At the EAM (force field) level, Al7Pt (R-3m) (remark: doubtful: it relaxed to a cell whose proportions differ from the given one's by over 8%) shows a lowest Γ-point phonon frequency excluding acoustic modes (imaginary reported as negative) of 40.88 1/cm.

According to PET-OMat-S+D3(BJ) (machine-learned potential), Hg7S5Se2 (R3m) has a lowest Γ-point phonon frequency excluding acoustic modes (imaginary reported as negative) of 14.96 1/cm.

According to SevenNet-0+D3(BJ) (machine-learned potential), Al2O6ScY (I-42m) has a lowest Γ-point phonon frequency excluding acoustic modes (imaginary reported as negative) of -218.5 1/cm.

According to optB88-vdW, chalcopyrite zinc tin antimonide (at 2 GPa) has a lowest Γ-point phonon frequency excluding acoustic modes (imaginary reported as negative) of 29.67 1/cm.

At the MACE-MPA-0 (machine-learned potential) level, C4Cr3Hf3 (P3m1) shows a lowest Γ-point phonon frequency excluding acoustic modes (imaginary reported as negative) of -59.52 1/cm.

According to PET-MAD-S 1.6 (machine-learned potential), F12Pb2TaY (C222) has a lowest Γ-point phonon frequency excluding acoustic modes (imaginary reported as negative) of -25.83 1/cm.

In the lab, unstrained AlN (P63mc) shows an electronic permittivity of 4.6. According to DFT (PBE), AlN (aluminum nitride) (ε_[11-20] = -2.25%, uniaxial) has a lowest Γ-point phonon frequency excluding acoustic modes (imaginary reported as negative) of 230.3 1/cm and a mean electronic dielectric constant ε_∞ of 4.528.

According to DFT (PBEsol), rock-salt lanthanum arsenide (Fm-3m) (ε_[110] = +1%, uniaxial) has a lowest Γ-point phonon frequency excluding acoustic modes (imaginary reported as negative) of 124.9 1/cm.

At the CHGNet 0.3.0 (machine-learned potential) level, CuMgMn4O8 (F-43m) shows a lowest Γ-point phonon frequency excluding acoustic modes (imaginary reported as negative) of -513.0 1/cm.

According to DFT (PBEsol), CdCsN3O6 (R3) has a lowest Γ-point phonon frequency excluding acoustic modes (imaginary reported as negative) of 59.60 1/cm, a mean electronic dielectric constant ε_∞ of 3.128, a directionally averaged long-wavelength refractive index of 1.769 and a Δn (n_e − n_o) of -0.004.

At the DFT (PBE) level, a sheet of NbSSe (-0.75% biaxial strain in its plane) shows a lowest Γ-point phonon frequency excluding acoustic modes (imaginary reported as negative) of 155.8 1/cm.

According to DFT (PBEsol), Pb2ZrTiO6 (P4/mmm) (on the lattice of Ba2ZrTiO6) has a lowest Γ-point phonon frequency excluding acoustic modes (imaginary reported as negative) of -288.3 1/cm.